Computed values

Y2TiIr3 (P4/mmm) / GGA-PBEsol / second-order elastic constant C33 287.5 GPa / second-order elastic constant C44 60.04 GPa / Poisson's ratio from the Hill-averaged bulk and shear moduli 0.330 / polycrystalline longitudinal elastic wave velocity vl 4.457 km s⁻¹ / aggregate shear-wave velocity VS 2.244 km s⁻¹ / elastic Debye temperature θD 287.6 K
SrBi4O6Br2 (I4/mmm) / rVV10 / second-order elastic constant C33 40.23 GPa / second-order elastic constant C44 19.83 GPa / Poisson's ratio from the Hill-averaged bulk and shear moduli 0.261
BaPbIrGe2 (I4mm) / GGA-PBEsol / second-order elastic constant C33 137.6 GPa / second-order elastic constant C44 32.37 GPa / Poisson's ratio from the Hill-averaged bulk and shear moduli 0.296 / polycrystalline longitudinal elastic wave velocity vl 3.742 km s⁻¹ / aggregate shear-wave velocity VS 2.014 km s⁻¹ / elastic Debye temperature θD 234.7 K
ordered Mg0.5Zn0.5Se (I-42d) / r2SCAN meta-GGA / second-order elastic constant C33 73.28 GPa / second-order elastic constant C44 32.56 GPa / Poisson's ratio from the Hill-averaged bulk and shear moduli 0.325 / polycrystalline longitudinal elastic wave velocity vl 4.550 km s⁻¹ / aggregate shear-wave velocity VS 2.317 km s⁻¹ / elastic Debye temperature θD 266.4 K